According to rev-vdW-DF2, the dissociation of CH2C(CH)CH* into CHC(CH)CH* and H* on Si-terminated hexagonal MoSi2(10-11) (remark: a much lower path may exist) has a breaking C-H bond distance at the TS of 1.38 Å, a magnitude of the TS imaginary frequency with the slab atoms held fixed of 556 cm-1, a total net Bader charge of the adsorbed species in the TS geometry of -2.65 e and an E_ZPE(TS) − E_ZPE(IS) of -0.15 eV.
At the r2SCAN ΔSCF on r2SCAN+rVV10 geometries level, a C atom (bonded to H and 2 C) of intact adsorbed HfCp2Me2 on Mo(110) (clean surface) (coverage 0.89 per nm²) (remark: not checked against measurements; partly dissociated, with a bond stretched by over 18%; at best metastable, as a reacted form is lower) shows a core-level C 1s binding-energy shift (relative to C bonded to H, 2 C and Hf in gaseous HfCp2Me2, after adding the adsorbate-free surface's work function) of -1.30 eV, an initial-state part of the C 1s shift (relative to C bonded to H, 2 C and Hf in gaseous HfCp2Me2, after adding the adsorbate-free surface's work function) of 1.41 eV and a final-state (screening) part of the C 1s shift (relative to C bonded to H, 2 C and Hf in gaseous HfCp2Me2, after adding the adsorbate-free surface's work function) of -2.71 eV.
At the PBEsol level, silicon-on-iridium-site plus iridium monovacancy pair in IrSi (space group Pnma) (remark: the same calculation in r2SCAN missed its lab check on diffusion in compounds; the perfect crystal would probably distort at 0 K; a lower path may exist; the crystal distorts easily, so it may depend on the cell) shows a migration energy along a of 3.04 eV, an Em along b of 2.38 eV, a migration barrier along the b axis relative to the lowest metastable state on the path of 1.91 eV and a migration barrier along c of 2.95 eV.
According to ωB97M-V//ωB97X-D3(BJ), the gas-phase dissociation Co(O)H2⁻ → CoH2⁻ + O (remark: not checked against measurements; unsure, as CCSD(T) disagrees; the double hybrid and the other functionals disagree; a ground state's spin is unsure) has a dissociation energy D_0 of 3.87 eV.
At the HSE06+rVV10 on r2SCAN+rVV10 geometries level, single bismuth adatom on suspended monolayer PtSe2 (1T polytype) without defects (where it lands, in a periodic sheet of 48 atoms) shows an absolute HOMO level on the vacuum scale, atom side of -5.23 eV and a bottom empty electronic level, measured from the vacuum level on the side where the atom sits of -4.46 eV.
At the HSE06 on r2SCAN geometries (VASP) level, one Al atom replacing Si at a (6,2) stacking fault (double Shockley type) on the (0001) plane of SiC (space group P6_3mc) (4H polytype, Zhdanov numbers counted towards the Si face, charge -1) (remark: not checked against measurements; uncertain by about 0.01 eV from the potential step across the fault) shows a segregation energy (on the site nearest the fault plane, negative if bound, from the bulk's hexagonal site, from the side of the polar fault on which the guest's energy is lower) of 0.214 eV and a segregation energy (on the lowest site near the fault, negative if bound, from the bulk's hexagonal site, from the side of the polar fault on which the guest's energy is lower) of 0.072 eV.
According to r2SCAN+rVV10, the reaction GeH4(g) → GeH3* + H* (dissociative adsorption) at two bonded surface atoms (bare Ge and bare Ge) on Ge(110) surface with all other surface sites capped by H (1.36 nm² cell) (remark: this method missed its lab check on barriers) has an activation barrier relative to the adsorbed state of 0.79 eV, a ΔE‡ measured from the infinitely separated reactants of 0.47 eV, a reverse barrier of 2.23 eV and an overall activation energy, largest rise from any state to a later one of 0.79 eV.
According to r2SCAN+rVV10, the reaction Ti-O + HF → Ti-F + H-O of one molecule with one Ti-O bond in amorphous TiO2 (at one 1.92 Å bond picked as typical, with the attacked Ti bonded to 6 O, and the leaving O to 3 Ti at angles of 97° and 155° to the bond) (remark: this method missed its lab check on reaction energies; a learned potential made the glass; the search is unsure in glasses with a metal; the molecule splits at another bond first; the attacked bond doesn't fully break) has a ΔG of reaction at 25 °C, 1 bar per gas of 0.29 eV, a ΔG of reaction at 400 °C, 1 bar per gas of 0.89 eV and a ΔG of reaction at 900 °C, 1 bar per gas of 1.66 eV.
At the HSE06-D3(BJ)//r2SCAN+rVV10 level, the etch step CH2F2(g) → CH2F (on 1 Mg and 1 O) + F (on 1 Mg) (CH2F2 breaking its C-F bond) on bare (100) surface of MgO (1.41 nm² cell) shows a computed electronic gap of the starting thin slab model, counting surface states of 4.87 eV, a vacuum-aligned HOMO level of the starting slab of -6.11 eV, a LUMO level of the slab before the etch step (E_vac = 0) of -1.24 eV, a computed thin-slab bandgap (transition state, surface states included) of 3.58 eV and a computed band gap of the thin slab with adsorbed products, including surface states of 4.90 eV.
According to ωB97M-V/C-PCM//B3LYP-D4 with no outer waters and a literature proton hydration energy, the aqueous equilibrium [MoO2(OH)2(H2O)] + Cl⁻ + H⁺ ⇌ [MoO2Cl(OH)(H2O)2] (remark: not checked against measurements, and ωB97M-V/SMD's mean absolute error on binding constants is 8.1 log units) has a log K value for the reaction at 25 °C of 0.2.
At the B2GP-PLYP-D3(BJ)//ωB97X-D3(BJ) level, the reaction CuCl(OH)(g) → Cu(OH)(g) + Cl(g) (remark: not checked against measurements; the double hybrid and the other functionals disagree) shows a bond dissociation energy at 0 K of 2.35 eV.
According to binary-encounter-Bethe (BEB) theory on Hartree-Fock orbitals with an ωB97M-V threshold, gaseous ZrF4(OH2) (name: aquatetrafluorozirconium) (remark: not checked against measurements; its ionization threshold is unsure; Hartree-Fock's electronic state may differ from DFT's) has a total electron impact ionisation cross-section at 200 eV of 8.39 Å², a total electron impact ionisation cross-section at 500 eV of 5.60 Å² and a total electron impact ionisation cross-section at 1000 eV of 3.58 Å².
According to scalar-relativistic CCSD(T), an isolated pair of neutral Cu and Rh atoms (lowest electronic state found, relative to the separate atoms) (remark: not checked against measurements) has an interatomic potential energy U(r) at r = 1.4 Å of 17.73 eV, an interatomic potential energy U(r) at r = 1.5 Å of 10.43 eV, an interatomic potential energy U(r) at r = 1.6 Å of 5.837 eV, an interatomic potential energy U(r) at r = 1.8 Å of 0.985 eV, an interatomic potential energy U(r) at r = 2 Å of -1.110 eV and an interatomic potential energy U(r) at r = 2.2 Å of -1.814 eV.
At the r2SCAN+rVV10 level, the reaction Si-H + HCl → Si-Cl + H2 of one molecule with one Si-H bond in a-SiC:H with 42 at.% H (modeled as Si40C44H60) (at one 1.48 Å bond picked as typical, with the attacked Si bonded to H at 1.48, C at 1.85, C at 1.87 and C at 1.89 Å, and the leaving H to 1 Si, before the molecule comes) (remark: the glass is a bond-switching model) shows a Bader charge on Si at the site of attack of 2.75 e and a net atomic charge of the leaving H from Bader analysis of -0.66 e.
According to transition-state theory on optB88-vdW//r2SCAN+rVV10, the reaction Hf(NMe2)4 → C8H23HfN4* + H* (by C-H scission; Hf(NMe2)4 = tetrakis(dimethylamido)hafnium) at a full inhibitor layer of butanethiol (bound by BuSH → C4H9S* + ½ H2; 5.4 per nm²) on bare Pt(111) slab (1.67 nm² cell, gas at 10 Pa) (remark: not checked against measurements; a higher saddle may lie on the way; a surface atom is drawn up, over an unknown barrier; an unconfirmed saddle; with estimated vibrations) has an Arrhenius activation energy referenced to the adsorbed state at 250 °C of 2.31 eV, a log10(k/s⁻¹) from the adsorbed state at 250 °C of -13.0 and a log10 of the fraction of impinging molecules that react at 250 °C of -25.4.
At the ωB97M-V//ωB97X-D3(BJ) level, the gas-phase dissociative ionization e⁻ + GeMe2(vinyl) → GeMe(vinyl) + CH3⁺ + 2 e⁻ (remark: not checked against measurements) shows a thermodynamic threshold (T = 0 K) of 11.68 eV.
According to r2SCAN, an O atom (bonded to 4 Zn; 3.35 Å from the defect) at an O vacancy holding two H (charge 0; as two H on metals; the missing O was bonded to 1 Ga and 2 Zn; nearest metals Zn at 1.8 Å, Zn at 1.9 Å, Ga at 2.4 Å, Zn at 3.3 Å and Ga at 3.3 Å) in amorphous multicomponent oxide with In, Ga and Zn cations in a mole ratio of 1:1:4 (remark: such values missed their lab check; a learned potential made the glass) has a ¹⁷O C_Q of -1.83 MHz and an asymmetry parameter η of the electric field gradient tensor of 0.45.
According to r2SCAN-D4/SMD//B3LYP-D4, the aqueous cleavage of the Si-N bond of Si(NH2)2(OH)-NHSiH3 (a cluster model of silicon nitride) by HF with H3O⁺ (3 further explicit waters, etchant at 1 mol/L, its parts already together, associative path) (remark: this method missed its lab check; probably overstates the barrier, as another protonated group would leave first; ωB97M-V's Si-N barriers are far below those from measured etch rates) has a Δ‡G at 25 °C (greatest increase from the reactants or any preceding local minimum) of 31.8 kJ mol⁻¹ and a lg(k/s⁻¹) per bond from Eyring theory at 25 °C and c(preassociated etchant) = 1 mol/L of 7.2.
At the rev-vdW-DF2 on r2SCAN+rVV10 geometries level, one HCl molecule in SiO2 with an amorphous structure (at one cell's bottleneck, in a ring of 9 Si and 9 O atoms, centred 2.51 Å from the nearest atom of the undisturbed glass, closest contact H to O 1.70 Å) (remark: not checked against measurements; a learned potential made the glass) shows a permeation barrier (highest point on the lowest-barrier path through the glass, relative to the free gas) of 0.23 eV and a migration barrier from the lowest-energy site to the highest saddle point on the most favorable path through the glass of 0.61 eV.
At the HSE06 level, Si_Hf in the W(110)/a-HfO2/W(110) stack with 6.2 excess O per nm² (3.2 Å from the electrode's outer plane at interface 1, in the amorphous HfO2, at a site bonded to 7 O, 8.8×10¹³ per cm²) (remark: one site in one model) shows a ΔN_Bader of the electrode due to the defect (positive for electrons gained) of 0.14 and a net atomic charge of Si from Bader analysis of 3.29 e.
At the PBEsol (partly with r2SCAN force constants) + T-matrix and Boltzmann transport level, a Zr-on-In substitution in c-In2O3 (C2-symmetric In site, charge +1, no free-carrier scattering, 1e20 defects/cm³) (remark: the same calculation in r2SCAN missed its lab check on dopants that give free carriers; the defect's scattering is probably a little low) shows a lattice thermal conductivity reduction at 300 K of 2.5 % and a 300 K thermal resistivity rise due to defects of 2.0 m K/kW.
At the LDA on r2SCAN+rVV10 geometries level, a freestanding Hf0.5Zr0.5O2 membrane with (111) faces and 4 cation layers, derived from the polar oIII polymorph (Pca2_1) (polar axis c, Hf and Zr in alternate planes, with 4 H2O taken up on each face and 1 × (H⁺ taken off on the positive face and H⁺ added on the negative face) per 45 Å² cell) (remark: not checked against measurements) shows a surface energy σ (mean of both faces, relative to the crystal and free H2O at 0 K) of -0.73 J/m2, an E − E_ref (ref.: bulk monoclinic P21/c with isolated H2O at 0 K) of -216.0 meV per cation, a parent-crystal ΔE vs. bulk monoclinic (P21/c) of 43.3 meV per cation and a reaction energy per cell of the bare film taking up H2O (negative when exothermic) of -13.003 eV.
At the HSE06 on r2SCAN geometries level, an O atom (bonded to 1 In, 1 Ga and 1 Zn; 3.01 Å from the defect) at an O vacancy holding one H (charge -1; as H on metal; the missing O was bonded to 2 Ga and 1 Zn; nearest metals In at 1.8 Å, Zn at 2.1 Å, Ga at 2.7 Å, In at 3.0 Å and Ga at 3.1 Å) in amorphous In-Ga-Zn oxide (In:Ga:Zn = 1:1:2) (remark: such values missed their lab check; a learned potential made the glass; it may ionize in a larger cell; metals trap two of the electrons, and in HSE06 such forms are almost never as stable as charge +1) shows a ¹⁷O C_Q of 4.32 MHz.
At the PBE0-D3(BJ)//ωB97X-D3(BJ) level, the reaction WO2Br(g) → WO2(g) + Br(g) (remark: not checked against measurements) shows a bond dissociation energy at 0 K of 4.27 eV.